HSE run on InP, He_i migration, q = 0 finished: migration energy for three-dimensional diffusion = 0.52 eV
r²SCAN+rVV10 with HSE06 band edges run on K2LiInAs2 (space group Cmce), vanadium-for-Li substitution, in the growth that favours it most finished: E_f(q = +3, EF = E_VBM) = 0.29 eV, E_f(q = +2, EF = E_VBM) = -0.20 eV, E_f(q = +1, EF = E_VBM) = 0.26 eV, E_f(q = 0, EF = E_VBM) = 1.54 eV, E_f(q = -1, EF = E_VBM) = 3.22 eV
PBE0 run on AlN, Y_Al-Ca_Al finished: charge-state transition level (+/0) referenced to the VBM = 0.92 eV, charge-state transition level (0/-) referenced to the VBM = 1.45 eV
HSE run on BeAlSiO4(OH) (space group P21/c), (010) surface, ending in BeOH over O, from the bulk band edges finished: ionisation energy = 8.21 eV
r²SCAN with HSE06 band edges run on ZnBe2Se3 (space group Cc), point defect v_Se, site 4a at 0.14 0.1 0.39 (remark: further charges may be stable) finished: charge-state transition level (2+/0) referenced to the VBM = 1.23 eV, charge-state transition level (2+/0) under the CBM = 2.30 eV, charge-state transition level (0/2-) referenced to the VBM = 2.86 eV, charge-state transition level (0/2-) under the CBM = 0.67 eV
r²SCAN with HSE06 band edges run on MgGeN2 (space group Cm), Mg on Ge's site, site 2a at 0.75 0 0.27 (remark: further charges may be stable) finished: luminescence band width at 300 K for capture of an electron by the defect with charge -1 = 0.48 eV
r²SCAN run on Ba2ScO4 (space group I4/mmm), (103) surface, ending in half a plane of ScO over Ba finished: shift of the outer Sc atoms toward the vacuum, relative to the slab midplane = -0.31 Å, shift of the outer O atoms toward the vacuum, relative to the slab midplane = 0.17 Å
r²SCAN run on aluminium cyclohexaphosphate (AlP3O9), (011) facet, AlO3-terminated, with P beneath, from the bulk band edges finished: ionisation energy = 8.58 eV